* K2TlVSe4 in I-42m, +2% uniaxial strain along [001]: HSE06 calculated energy band gap 2.17 eV